{"compound": "amorphous In2O3 (a-In2O3)", "system": "In atom (with a share of the trapped electrons; neighbours O at 2.14, 2.17, 2.19, 2.21 and 2.32 Å; nearest metal In at 3.00 Å; 2.94 Å from the defect) at interstitial H (charge -1; as a hydroxyl; nearest metals In at 2.3 Å, In at 2.6 Å, In at 2.7 Å, In at 2.9 Å and In at 3.0 Å)", "method": "r2SCAN", "remark": "a learned potential made the glass; metals trap two of the electrons, and in HSE06 such forms are almost never as stable as charge +1; includes a lasting rearrangement of the glass", "s-electron gain inside the atomic sphere vs. the same atom with no defect": 0.06}
{"compound": "tetragonal ordered AlSb0.5As0.5", "space_group": "P-4m2", "system": "S substituting for Sb, alloy with ordered site occupancies, growth conditions best suited to forming the defect, μ_S − μ_S(elemental) = -2.1 eV, μ_Sb − μ_Sb(elemental) = -0.48 eV", "method": "r²SCAN+rVV10 with HSE06 band edges + a hydrogenic model with r²SCAN's band mass", "remark": "not checked against measurements", "formation energy at the VBM for charge state 0 [eV]": 1.06}
{"compound": "Ga–Sb oxidation by H2O2(aq) in GaSb modeled as the Ga(OH)2(H2O)-SbH2 cluster", "system": "reactants plus 3 explicit H2O, etchant conc. 1 M, multistep oxidative route", "method": "ωB97M-V/SMD//B3LYP-D4", "remark": "this method missed its lab check; includes the metal's uptake of water; the metal may hold too few waters", "electronic energy of the first transition state relative to the separated reactants (Ga-O forms, Ga-O breaks and 3 H transfers) [kJ/mol]": -8.3}
{"compound": "Q³ α-cristobalite SiO2(101) surface (4.9 SiOH nm⁻²)", "system": "band of the O-H stretch of OH bonded to Hf and Ti (one mode per cell) at the reacting site after the step Hf-O-H* + TiCl4 → Hf-O-TiCl3* + HCl (earlier: HfCl4 binds at O-H and loses Cl as HCl, then H2O replaces the grafted group's Cl with OH, releasing HCl (three times)), cell area 1.6 nm²", "method": "rev-vdW-DF2", "remark": "such values missed their lab check in r2SCAN+rVV10; the product may have lower forms", "harmonic vibrational wavenumber ν̃ [cm^-1]": 3666}
{"compound": "gaseous Hthd", "system": "name: 2,2,6,6-tetramethyl-3,5-heptanedione (enol)", "method": "binary-encounter-Bethe (BEB) theory on G0W0 levels//ωB97X-D3(BJ)", "remark": "not checked against measurements", "Maxwellian electron-impact ionization rate coefficient at Te = 2 eV [m³/s]": 5.9e-16, "Maxwellian electron-impact ionization rate coefficient at Te = 3 eV [m³/s]": 5.2e-15, "Maxwellian electron-impact ionization rate coefficient at Te = 5 eV [m³/s]": 3.7e-14, "Maxwellian electron-impact ionization rate coefficient at Te = 10 eV [m³/s]": 2.1e-13}
{"compound": "a-In-Zn-O (cation ratio In:Zn = 1:2)", "system": "Zn atom (bonded to 4 O; 3.08 Å from the defect) at an O vacancy holding two H (charge 0; as two H on metals; the missing O was bonded to 1 In and 3 Zn; nearest metals Zn at 1.8 Å, In at 1.8 Å, Zn at 2.2 Å, Zn at 2.7 Å and In at 3.2 Å)", "method": "r2SCAN", "remark": "not checked against measurements; a learned potential made the glass; with the core hole its sign may differ", "initial-state ΔBE(Zn 1s) vs. the Zn mean in the defect-free film [eV]": -0.25, "Zn 1s binding energy shift without final-state effects, relative to the same atom in the absence of the defect [eV]": 0.02}
{"compound": "single Co interstitial in bond-switching amorphous SiO2 of ordinary density", "system": "charge state q = -1, electron chemical potential at midgap, average over the cells' most stable sites", "method": "r2SCAN", "remark": "not checked against measurements; the glass is a bond-switching model", "E_sol (ref. bulk Co) [eV]": 4.90, "incorporation energy relative to an isolated Co atom [eV]": 0.28}
{"compound": "niobium on the hafnium site near the interface of a-HfO2 on a-SiO2", "system": "0.2 Å into the amorphous HfO2 from interface 2, at a site bonded to 7 O, Fermi level at the VBM of amorphous HfO2, against bcc Nb and hcp Hf", "method": "HISS", "remark": "one site in one model; a hybrid's energy for a metal is a doubtful reference; not checked against measurements", "ΔEf, charge state +1 [eV]": -0.41, "ΔEf, charge state 0 [eV]": 3.01}